compound & symmetry & theory & magnetic moment [μB per atom] \\
\hline
orthorhombic CsMgPtF5 & Imma, orthorhombic & r²SCAN & 0.00 \\
Ag2MgSiSe4 & I-42m & r2SCAN+rVV10 & 0.00 \\